DFT results

Crystal; Symmetry; Case; Theory; Result
Ca2CdO3; P-3m1; on the lattice of Ca2MgO3; DFT (PBEsol); "hole conductivity effective mass (directional harmonic mean) 0.747 m_e; Hill-averaged shear modulus G_H 80.00 GPa; Hill Young's modulus E_H 210.1 GPa; elastic stiffness constant C11 299.6 GPa; elastic stiffness constant C12 130.1 GPa"
SnSiO4; P312; -3% biaxial strain in the (0001) plane; mBJ; hole conductivity effective mass (directional harmonic mean) 1.492 m_e